Computed values

Calculations on the calcium ruthenium oxide Ca2Ru3O8 (space group C2/m) with r²SCAN yield an elastic stiffness C11 of 193 GPa, an elastic stiffness C12 of 86.3 GPa, an elastic stiffness C13 of 90.2 GPa, an elastic stiffness C22 of 270 GPa, an elastic stiffness C23 of 111 GPa and an elastic stiffness C33 of 200 GPa.
Calculations on the silver scandium fluoride Ag4ScF7 (space group C2/m) with r²SCAN (remark: elastically unstable) yield an elastic stiffness C46 of 8.2 GPa.
Calculations on the niobium palladium telluride NbPdTe5 (space group Pnma) with r2SCAN+rVV10 yield an elastic stiffness C44 of 7.3 GPa, an elastic stiffness C55 of 5.5 GPa and an elastic stiffness C66 of 35.9 GPa.
Calculations on Cd2P2O7 (space group P-1) with r²SCAN yield an elastic stiffness C44 of 38.2 GPa, an elastic stiffness C55 of 27.6 GPa, an elastic stiffness C66 of 33.1 GPa, an elastic stiffness C14 of -4.2 GPa, an elastic stiffness C15 of 4.9 GPa and an elastic stiffness C16 of -2.8 GPa.